First-principles data

[hybrid DFT (HSE06)] Hg3Zn3S4Se2 (space group P3m1), [11-20] axis strained uniaxially by +0.75%: average strain perpendicular to the loading direction = -0.244 %